First-principles data

- a Ga dangling bond (backed by two As and one O) near the interface of Al2O3 on cation-terminated In0.5Ga0.5As(001), 0.5 Å into the In0.5Ga0.5As from interface 1, the upper cation-terminated (001) face of In0.5Ga0.5As against Al2O3, total charge 0, reaction: among the atoms of Ga-H + HCl, a step that breaks Cl-H and forms In-Cl, Al-O and H-H: HISS (remark: one path at one site in one model; a more direct path may be much lower; the H2 is bound to the site; an end point may not be fully relaxed; not checked against measurements) E(TS) w.r.t. isolated passivated site (q = 0) + gas-phase HCl 0.39 eV